Simulation summary

r²SCAN+U predicts that NiAs2O4 (space group No. 135) (T/K = 300) has a lattice thermal conductivity of 6.9 W/(m K), an isotopically pure lattice thermal conductivity of 7.0 W/(m K), a lattice thermal conductivity in 100 nm grains of 4.3 W/(m K), a lattice thermal diffusivity of 3.0 mm²/s, an isochoric heat capacity of 2.33 MJ/(m³ K) and a heat capacity weighted anharmonic linewidth percent of frequency of 1.5.
DFT-r2SCAN gives BaSrGa4O8 (space group No. 44) a strongest infrared line of 651 cm-1, a strongest infrared line's intensity of 968 km/mol, a total infrared intensity of 7560 km/mol and a highest polar longitudinal frequency of 819 cm-1.